With r²SCAN+rVV10, we obtain for the polar Pca2₁ phase of HfO2 with 9.38 cat.% Pb and compensating vacancies on 4.69% of O sites (σ = 0, single SQS configuration, Hf29Pb3O61) a theoretical density of 10.406 g/cm3 and an effective frequency of the polar lattice vibrations of 288 cm-1.
Calculations on a two-atom system of uncharged Y and Lu in free space (lowest electronic state identified) with scalar-relativistic r²SCAN yield a splitting between the two lowest-energy electron configurations found (R = 0.35 Å) of 0.65 eV, a splitting between the two lowest-energy electron configurations found (R = 0.45 Å) of 0.78 eV, a splitting between the two lowest-energy electron configurations found (R = 0.5 Å) of 0.70 eV, a splitting between the two lowest-energy electron configurations found (R = 0.6 Å) of 0.55 eV, a splitting between the two lowest-energy electron configurations found (R = 0.7 Å) of 0.78 eV and a splitting between the two lowest-energy electron configurations found (R = 0.8 Å) of 0.81 eV.
With harmonic transition-state theory on optB88-vdW//rev-vdW-DF2, we obtain for the reaction SiHOC(CH3)(CHC(CH3)(O))* → SiOC(CH3)(CHC(CH3)(O))* + H* on Rh(211) (remark: the same calculation in rev-vdW-DF2 missed its lab check on barriers) a log10 of the reverse reaction rate per site in s⁻¹ at unit coverages and 300 °C of 4.8.
Calculations on an O atom (neighbours Ga at 1.82 Å (which has 4 O), Zn at 2.04 Å (5 O), In at 2.20 Å (5 O), Zn at 2.23 Å (3 O); 2.74 Å from the defect) at interstitial H (charge -1; as H on metal; nearest metals Zn at 1.6 Å, Zn at 2.0 Å, Zn at 2.6 Å, Ga at 3.1 Å and Ga at 3.2 Å) in InGaZnO4 (amorphous, low density, 5.53 g/cm³) with DFT-r2SCAN (remark: such values missed their lab check; a learned potential made the glass; usually not the lowest form at this charge) yield a ¹⁷O QCC (C_Q) of -4.27 MHz and an electric field gradient asymmetry parameter of 0.77.
With transition-state theory on r²SCAN+rVV10, we obtain for the reaction Hf(NMe2)4 → HfC8H24N4(H)* (in which the surface's O-H bond parts, with what it took from the surface in brackets; Hf(NMe2)4 = tetrakis(dimethylamido)hafnium) at a full inhibitor layer of CF3COOH (bound by CF3COOH + OH* → C2O2F3* + H2O; 4.2 per nm²) on amorphous HfO2 film surface with an areal OH density of 6.7/nm² (A = 1.19 nm², P = 10 Pa) (remark: not checked against measurements; from a constrained structure, not a true saddle; one patch of a glass that a learned potential made; the true top may be higher; with estimated vibrations) a log10 A (s⁻¹), reaction from the adsorbed state, 250 °C of 9.9.
Calculations on an In atom (bonded to 5 O and 1 H; to 5 O without the defect; 2.20 Å from the defect) at an O vacancy holding one H (charge -1; as H on metal; the missing O was bonded to 1 In, 2 Ga and 1 Zn; nearest metals Ga at 1.3 Å, In at 1.7 Å, Zn at 2.7 Å, Ga at 3.1 Å and Zn at 3.3 Å) in amorphous In-Ga-Zn-O (In:Ga:Zn = 2:1:3) with LAK on r²SCAN geometries (remark: such values missed their lab check, which had only other elements; a learned potential made the glass; metals trap two of the electrons, and in HSE06 such forms are almost never as stable as charge +1) yield a quadrupole coupling constant C_Q of ¹¹⁵In of 165 MHz.
Calculations on gaseous RuO4 (name: ruthenium tetroxide) with r²SCAN-D4//ωB97X-D3(BJ) (remark: not checked against measurements; the double hybrid and the other functionals disagree) yield an adiabatic ionization energy (AIE) of 12.08 eV and a vertical detachment energy of the anion of 2.77 eV.
Calculations on the second transition state in the aqueous cleavage of the Ga-O bond of Ga(OH)2(H2O)-OGa(OH)2(H2O) (a cluster model of Ga2O3) by HO2⁻ (keeping its O-O bond) (3 further explicit waters, etchant at 1 mol/L, a path on which the metal first binds the new group; at this point: H transfer) with ωB97M-V/SMD//B3LYP-D4 yield a WBI of the Ga–O bond to the leaving group of 0.72, an IAO charge on the central Ga atom of 1.34 e and an intrinsic atomic orbital (IAO) charge of the departing oxygen of -0.99 e.
With r²SCAN+rVV10, we obtain for a substrate-free ZrO2 film with a thickness of 8 cation layers, cut parallel to the (101) plane of the polar Pca21 crystal (3 adsorbed H2O per face in a 37 Å² cell, negative face given 1 H⁺ taken from the positive face, polar direction c) (remark: not checked against measurements) an average nearest-neighbour bond length in cation plane 7 starting from the polarisation's positive face of 2.153 Å and an average nearest-neighbour bond length in cation plane 8 starting from the polarisation's positive face of 2.148 Å.
With r²SCAN+rVV10, we obtain for wurtzite Al0.75Sc0.25N with Zn on 18.8% of the cation sites and compensating vacancies on 6.25% of the N sites (stress-free, one quasi-random Al27Sc12Zn9N45 cell, single domain) (remark: not checked against measurements) a piezoelectric stress constant e33 of 2.19 C/m², a piezoelectric stress constant e31 of -0.53 C/m², a piezoelectric stress constant e15 of -0.21 C/m² and an e31,f piezoelectric coefficient of a substrate-clamped film of -1.84 C/m².
Calculations on the gas-phase reaction BH2(NiPr2) → BH2(NHiPr) + propene with PBE0-D3(BJ) (remark: not checked against measurements) yield a reaction enthalpy at 298 K of 74.9 kJ/mol and a reaction entropy at a temperature of 298 K and a pressure of 1 bar of 191 J/(mol K).
Calculations on tetrakis(dimethylamido)hafnium adsorbed on a full inhibitor layer of acetic acid (bound by AcOH → C2H3O2* + ½ H2; 7.6 per nm²) on clean (0001) surface of ruthenium (supercell area of 1.57 nm²) with optB88-vdW//r²SCAN+rVV10 (remark: not checked against measurements) yield an energy of molecular adsorption, with negative values meaning bound of -0.78 eV.
With r²SCAN-D4//ωB97X-D3(BJ), we obtain for gaseous CoS (name: cobalt monosulfide) (remark: the doublet is spin-contaminated, so the true gap may differ much) an electronic spin-state splitting E_doublet − E_quartet of 0.59 eV.
Calculations on a single adatom of Ru on Mo(110) with one quarter of its top-layer sites taken by Sb with r²SCAN+rVV10 (remark: the adatom is partly embedded, or the surface buckles under it; the added element's arrangement is assumed) yield a ΔE_ex (exchange with a surface atom) of -1.805 eV.
With DFT-HSE06, we obtain for a Si dangling bond (backed by one Ge, one O and one Si) with added OH near the interface of HfO2/SiO2 on Si0.5Ge0.5(001) strained to Si (0.6 Å into the Si0.5Ge0.5 from interface 1, its upper (001) face against SiO2) (remark: one site in one model; the site was built around H, so may be tight; a lower structure may be missing; not checked against measurements) a passivation reaction energy (negative if exothermic) exchanging atoms with O2 molecules and H2 molecules (Fermi level at mid-gap of Si0.5Ge0.5) of -4.46 eV and a passivation reaction energy (negative if exothermic) from H2O, releasing 1/2 H2 (Fermi level at mid-gap of Si0.5Ge0.5) of -1.84 eV.
Calculations on the aqueous reaction of the HF2⁻ ion with TaO(OH)2-NHTaO(OH)2 (a model cluster for the oxidised surface of tantalum nitride) that breaks the Ta–N bond (3 additional explicit H₂O, etchant at 1 mol L⁻¹, path starting with binding of the new group at the metal center) with ωB97M-V/SMD//B3LYP-D4 (remark: this method missed its lab check; the metal has fewer neighbors than in many solids, so may react far more easily than its film; the metal may hold too few waters; ωB97M-V's barriers on metals are below measured ones; forms with a further bridge, which can be much lower, were left out) yield an activation free energy at 25 °C (largest rise from the reactants or any earlier minimum) of 53.3 kJ/mol and a log10(k_Eyring/s⁻¹) per bond at 25 °C with 1 mol/L etchant of 3.4.
Calculations on a two-atom system of uncharged Ni and Cd in free space (energy: CM frame, scattering: classical, potential: repulsive part, state: lowest found) with scalar-relativistic ωB97M-V (remark: not checked against measurements) yield a diffusion cross-section Q⁽¹⁾ at E = 100 eV of 4.31 Å², a diffusion cross-section Q⁽¹⁾ at E = 300 eV of 2.69 Å², a diffusion cross-section Q⁽¹⁾ at E = 1000 eV of 1.45 Å² and a diffusion cross-section Q⁽¹⁾ at E = 3000 eV of 0.784 Å².
Calculations on Rh_Sc in L12 scandium trialuminide with DFT-r2SCAN (remark: not checked against measurements) yield a trace of the relaxation volume tensor of -4.1 Å3, a min. slope of formation energy vs. (001) in-plane biaxial tensile strain across orientational variants of the defect of 15 meV/%, a maximum dE_f/dε over defect orientations for biaxial tensile strain in the (001) plane of 85 meV/%, a strain derivative of the defect formation energy for uniaxial stress along [100] (tensile strain positive), minimum over defect orientations of -22 meV/% and a strain derivative of the defect formation energy for uniaxial stress along [100] (tensile strain positive), maximum over defect orientations of 35 meV/%.
Calculations on Al–F bond cleavage (Al(CH3CH(CH2)CH3)2F* → Al(CH3CH(CH2)CH3)2* + F*) on the Al/Co termination of CoAl(110) with optB88-vdW//rev-vdW-DF2 (remark: this method puts whole depositions too far uphill) yield a reaction energy relative to isolated adsorbed species, without coadsorbate interactions of 0.51 eV.
Calculations on a Ga atom (bonded to 4 O; 3.29 Å from the defect) at an O vacancy holding two H (charge 0; as two H on metals; the missing O was bonded to 1 In, 2 Ga and 1 Zn; nearest metals Ga at 1.8 Å, Ga at 2.1 Å, In at 2.1 Å, Zn at 2.6 Å and Zn at 3.6 Å) in amorphous In-Ga-Zn oxide (In:Ga:Zn = 1:2:1) with DFT-r2SCAN (remark: such values missed their lab check; a learned potential made the glass) yield a NQCC C_Q for Ga-71 of 18.1 MHz and an electric field gradient asymmetry parameter of 0.73.
Calculations on aluminum interstitial in amorphous AlN (cell average, taking the minimum-energy configuration from each cell) with PBEsol on r²SCAN geometries (remark: not checked against measurements; a learned potential made the glass; an electronic state is unsure; a charge between them is left out, as it didn't stay on the guest) yield a (+3/+1) defect level above the top of the valence band of 1.16 eV.
Calculations on a two-atom system of uncharged Mn and Re in free space (lowest state found, repulsive part of V(R), classical collision of moving Mn with stationary Re, lab-frame projectile energy) with scalar-relativistic r²SCAN (remark: not checked against measurements) yield a nuclear stopping cross section at 130 eV of 176 eV Å², a nuclear stopping cross section at 389 eV of 354 eV Å², a nuclear stopping cross section at 1295 eV of 697 eV Å² and a nuclear stopping cross section at 3885 eV of 1160 eV Å².
Calculations on tricarbonyl(trimethylenemethane)ruthenium adsorbed on a full inhibitor layer of trimethoxy(propyl)silane (bound by Si(nPr)(OMe)3 + H* → SiC5H13O2* + CH4O; 1.8 per nm²) on TiN(111) ending in a complete oxygen layer at the would-be nitrogen sites, with every third O atom bonded to H (supercell area of 1.62 nm²) with r²SCAN+rVV10 (remark: not checked against measurements) yield an energy of molecular adsorption, with negative values meaning bound of -0.64 eV.
Calculations on O substituting for C at the Si-core basal-plane 30° Shockley partial in silicon carbide (No. 186) (4H polytype, Burgers vector 1/3⟨1-100⟩, line along ⟨11-20⟩, glide plane (0001), core structure: glide set, with its core atoms paired along the line, one defect per 12.3 Å of line) with DFT-r2SCAN (remark: this method missed its lab check in Si) yield a defect–dislocation binding energy at midgap E_F, q = +1 at the core and q = +2 in the bulk, positive for attraction of 0.63 eV, a binding energy to the dislocation in charge state +2 (positive = attractive) of 0.49 eV, a binding energy to the dislocation in charge state +1 (positive = attractive) of 1.03 eV and a binding energy to the dislocation in charge state 0 (positive = attractive) of 1.71 eV.
Calculations on an In atom (bonded to 4 O at 2.08 to 2.29 Å and 1 In at 3.00 Å; 2.0 Å from the defect's centre; 6.0 Å into the amorphous InGaZnO4 from the interface) at an O vacancy (charge 0; 6.4 Å into the amorphous InGaZnO4 from the interface) in a stack of Al2O3 on InGaZnO4 (both amorphous) with PBEsol ΔSCF on HSE06 geometries (remark: atoms' shifts narrowly missed their lab check; one small model of the interface) yield a change in the same atom's In 3d binding energy on introducing the defect of -0.24 eV, an In 3d ΔBE, initial-state part (with defect minus without, same atom) of 0.33 eV and an In 3d chemical shift due to final-state effects, relative to the same atom in the defect-free system of -0.57 eV.
Calculations on the aqueous conversion of [In(NH3)4(H2O)2]³⁺ (octahedral, singlet) to [In(NH3)4(H2O)]³⁺ (trigonal bipyramidal, singlet) (equation balanced using liquid H2O) with r²SCAN-D4/SMD//B3LYP-D4 with no outer waters (remark: not checked against measurements) yield a Gibbs energy change under standard-state conditions at 25 °C of 25.8 kJ/mol.
Calculations on wurtzite Al0.67Sc0.33N doped with 8.33% La on the cation sites ((0001) film, -1% biaxial strain, one Al28Sc16La4N48 SQS, single-domain) with DFT-PBEsol (remark: not checked against measurements) yield a piezoelectric stress constant e33 of 2.30 C/m², a piezoelectric stress constant e31 of -0.66 C/m², a piezoelectric stress constant e15 of -0.52 C/m² and an e31,f piezoelectric coefficient of a substrate-clamped film of -1.98 C/m².
Calculations on oxygen vacancy with incorporated nitrogen near the interface between amorphous HfO2 and the amorphous InGaZn4O7 beneath it (z = 0.2 Å into amorphous HfO2, with z = 0 at interface 1) with DFT-HSE06 (remark: one site in one model) yield an integrated spin density in charge state +2 of 1 Bohr magnetons, a nearest-neighbor distance of the N atom, to O, charge state +2 of 1.366 Å, a net atomic charge on the N atom from IAO population analysis, charge state +2 of -0.51 e and a maximum Hirshfeld spin moment on a single atom (N), charge state +2 of 0.59 Bohr magnetons.
With rev-vdW-DF2, we obtain for N2 adsorbate on NiSi2(111), Si-terminated an intramolecular N–N bond length of the adsorbed species of 1.10 Å.
With optB88-vdW//PBE0-D3(BJ), we obtain for the gas-phase reaction SiI3N(C(CH3)(NCH(CH3)2))(CH(CH3)2) → CH3CH(CH3)NC(CH3)NC(CH3)CH3 + SiHI3 (remark: the same calculation in ωB97M-V missed its lab check on main-group barriers) a ΔH‡ at 298 K for one step of 170.5 kJ/mol.
Calculations on thermal ALD of Ni2Si on Ni-terminated δ-Ni2Si(100) (axes b < a < c) from NiCp2, then Si2Cl6, then H2 (doses: 10 Pa for 2 s then 100 Pa for 10 s then 100 Pa for 10 s, with 5 s purges) with a mean-field microkinetic model on rev-vdW-DF2 (worse than guessing on published processes) (remark: this model missed its lab check; the model has no sink for the precursor's carbon, so any that stays limits growth; self-limited growth; the amount may depend on the film's assumed reach) yield a net Ni atom uptake per ALD cycle at 300 °C of 2.1 atoms/nm² and a net Si atom uptake per ALD cycle at 300 °C of 1.1 atoms/nm².
With PBE0-D3(BJ)//ωB97X-D3(BJ), we obtain for the gas-phase ion-pair dissociation e⁻ + TaO2Br → TaO2⁺ + Br⁻ + e⁻ (remark: not checked against measurements) a 0 K thermochemical limit for the reaction of 9.35 eV.